Computed values

1. diamond-cubic germanium [Fd-3m], defect pair of Ga at a substitutional site and a single vacancy (GaGe–VGe), at the measured lattice, charge -2, spin 1/2, about Cs symmetry, nucleus: Ge with 4 Ge at 2.45 Å, 4.29 Å from the atom with the most spin, mean of 2 alike: DD-PBE0 on HSE06 geometries (remark: probably depends on the cell's size; sensitive to the k-mesh; the isotropic part lacks core polarization) isotropic component of the germanium-73 hyperfine tensor -3.70 MHz, uniaxial part (A∥ − A_iso)/2 of the Ge-73 hyperfine tensor -1.07 MHz
2. argutite (germanium dioxide), substitutional As on the Ge site (AsGe), charge 0, spin 1/2, about D2h symmetry, nucleus: Ge with 6 O at 1.88 to 1.91 Å, 3.45 Å from the atom with the most spin, mean of 4 alike: DD-PBE0 on HSE06 geometries (remark: this charge is never the stable one; the isotropic part lacks core polarization) isotropic component of the germanium-73 hyperfine tensor -14.1 MHz, uniaxial part (A∥ − A_iso)/2 of the Ge-73 hyperfine tensor -0.27 MHz